Simulation summary

Crystal  Space group  Functional  Bulk modulus [GPa]
WRh3  P63/mmc  DFT (r2SCAN)  313
orthorhombic Y3CO2  Immm, No. 71  DFT (r2SCAN)  148
tetragonal Nb4Ta5Zr  P4/mmm, No. 123  DFT (r2SCAN)  172
hexagonal Gd3WO9B  P6_3, No. 173  DFT (r2SCAN)  134
triclinic Ag2SiTeS4  P1, No. 1  r2SCAN+rVV10  44
Ca2NiCuAs2  P-6m2  DFT (r2SCAN)  76
orthorhombic Pt2La  Cmcm, No. 63  DFT (r2SCAN)  131
Co3Ir5  Cmmm  DFT (r2SCAN)  281
monoclinic AlCa2Ge2  C2/m, No. 12  DFT (r2SCAN)  50
hexagonal SnCu2Ca  P6_3/mmc, No. 194  DFT (r2SCAN)  55
orthorhombic Hg3Te2S  Cmc2_1, No. 36  r2SCAN+rVV10  48
Ti2MoNi  Fm-3m  DFT (r2SCAN)  179